First-principles data

At the GW (G₀W₀@HSE06) level, InAl3BN5 (space group Cm) shows a calculated lowest direct bandgap of 4.014 eV.